Computed values

- dimer-reconstructed Si(100)-(2×1) surface with each dimer atom capped by one H, etch step (*Si)2(*SiH)SiH + H2O(g) → (*Si)2SiH(OH) + *SiH2 (H2O breaking the Si-Si dimer bond), 1.18 nm² surface cell: HSE06-D3(BJ)//r2SCAN+rVV10 (remark: not checked against measurements) energy of adsorption before the reaction step (negative if bound) -0.23 eV, reaction energy ΔE_r from the isolated reactants to the product -0.67 eV, ΔE_rxn (separated reactants → product, most favourable site found) -0.72 eV
- SiO2(0001) (α-quartz) with a surface hydroxyl density of 9.7 nm⁻² in the form of geminal silanols, etch step (*O)SiF3 + H2O(g) → *OH + SiF3(OH)(g) (H2O breaking the last Si-O back bond; once the site has reacted with 1 HF), 1.44 nm² surface cell: rev-vdW-DF2//r2SCAN+rVV10 (remark: not checked against measurements) energy of adsorption before the reaction step (negative if bound) -0.37 eV, energy of the separated products relative to the separated reactants 0.01 eV, minimum ΔE_rxn over the sites sampled (separated reactants → separated products) -0.04 eV, ΔE from separated reactants to adsorbed products, prior to desorption -0.45 eV, E_des of the gaseous product 0.46 eV